When substitutional Cl at the Al site of the Σ5 (310)[001] symmetric tilt grain boundary in CsCl-type IrAl (most open Al substitutional site, solute coverage 1/0.85 nm⁻²) is calculated with r2SCAN (remark: not checked against measurements), the E_seg relative to a substitutional site in bulk IrAl (negative if bound) is -1.91 eV.
When the gas-phase NiCl2···AlH(CH3)2 adduct formed prior to ligand exchange to NiHCl and Al(CH3)2Cl (triplet state) is calculated with PBE0-D3(BJ)//ωB97X-D3(BJ) (remark: not checked against measurements), the 298 K enthalpy referenced to the isolated reactants is -121.4 kJ/mol.
We ran DD-PBE0 on HSE06 geometries on the Al–Ti complex (AlHf–TiHf) in ordered Hf0.5Zr0.5O2 [Pc, monoclinic] (polar orthorhombic phase, Hf and Zr in alternate (001) planes, charge 0, spin 1/2, about C1 symmetry, nucleus: Zr with 7 O at 2.05 to 2.34 Å, 3.57 Å from the atom with the most spin) (remark: a lower, rearranged state exists; the isotropic part is numerically unsure by about 3 MHz; the isotropic part lacks core polarization) and found that its ⁹¹Zr isotropic hyperfine coupling constant is 2.36 MHz.
When an O atom (bonded to 1 In and 2 Ga at 1.88 to 2.07 Å) in amorphous In-Ga-O with In:Ga = 1:5 (pristine structure from quench run 8) is calculated with HSE06 on r²SCAN geometries (remark: such values missed their lab check; a learned potential made the glass), the oxygen-17 quadrupolar coupling C_Q is 4.22 MHz.